Calculated properties

With r2SCAN, we obtain for EuCu6P2 (P4/mmm) an Im ε_inter at ħω = 0.5 eV of 42, an Im ε_inter at ħω = 0.75 eV of 41, an Im ε_inter at ħω = 1 eV of 37, an Im ε_inter at ħω = 1.25 eV of 26, an Im ε_inter at ħω = 1.5 eV of 15 and an Im ε_inter at ħω = 2 eV of 11.
Calculations on Sr2AgAl3 (Cm) with r2SCAN yield an Im ε_inter at ħω = 3 eV of 11 and an Im ε_inter at ħω = 5 eV of 4.0.
Calculations on CaZn5Ga2 (Immm) with r2SCAN yield an Im ε_inter at ħω = 3 eV of 21 and an Im ε_inter at ħω = 5 eV of 4.9.
With r2SCAN, we obtain for RhHfSi2 (#62) an Im ε_inter at ħω = 3 eV of 22 and an Im ε_inter at ħω = 5 eV of 12.
With r2SCAN, we obtain for RuY3B7 (#63) an Im ε_inter at ħω = 0.5 eV of 13, an Im ε_inter at ħω = 0.75 eV of 24, an Im ε_inter at ħω = 1 eV of 22, an Im ε_inter at ħω = 1.25 eV of 13, an Im ε_inter at ħω = 1.5 eV of 17 and an Im ε_inter at ħω = 2 eV of 12.
Calculations on SnZn3Pt4La2 (#115) with r2SCAN yield an Im ε_inter at ħω = 0.5 eV of 91, an Im ε_inter at ħω = 0.75 eV of 59, an Im ε_inter at ħω = 1 eV of 48, an Im ε_inter at ħω = 1.25 eV of 28, an Im ε_inter at ħω = 1.5 eV of 19 and an Im ε_inter at ħω = 2 eV of 13.
Calculations on Sn3Rh2Ca2 (#12) with r2SCAN yield an Im ε_inter at ħω = 0.5 eV of 45, an Im ε_inter at ħω = 0.75 eV of 26, an Im ε_inter at ħω = 1 eV of 20, an Im ε_inter at ħω = 1.25 eV of 16, an Im ε_inter at ħω = 1.5 eV of 16 and an Im ε_inter at ħω = 2 eV of 14.
Calculations on Ni2SbTe (#164) with r2SCAN+rVV10 yield an Im ε_inter at ħω = 0.5 eV of 50, an Im ε_inter at ħω = 0.75 eV of 42, an Im ε_inter at ħω = 1 eV of 41, an Im ε_inter at ħω = 1.25 eV of 41, an Im ε_inter at ħω = 1.5 eV of 28 and an Im ε_inter at ħω = 2 eV of 13.
Calculations on CdCu2Nd2 (#65) with r2SCAN yield an Im ε_inter at ħω = 3 eV of 10 and an Im ε_inter at ħω = 5 eV of 6.0.
With r2SCAN+rVV10, we obtain for La3PTe2 (#164) an Im ε_inter at ħω = 3 eV of 5.1 and an Im ε_inter at ħω = 5 eV of 8.8.
Calculations on Ni2RhTe6 (P-31m) with r2SCAN+rVV10 yield an Im ε_inter at ħω = 0.5 eV of 49, an Im ε_inter at ħω = 0.75 eV of 38, an Im ε_inter at ħω = 1 eV of 31, an Im ε_inter at ħω = 1.25 eV of 32, an Im ε_inter at ħω = 1.5 eV of 30 and an Im ε_inter at ħω = 2 eV of 23.
Calculations on HgLu3N (#221) with r2SCAN yield an Im ε_inter at ħω = 0.5 eV of 22, an Im ε_inter at ħω = 0.75 eV of 16, an Im ε_inter at ħω = 1 eV of 13, an Im ε_inter at ħω = 1.25 eV of 11, an Im ε_inter at ħω = 1.5 eV of 10 and an Im ε_inter at ħω = 2 eV of 21.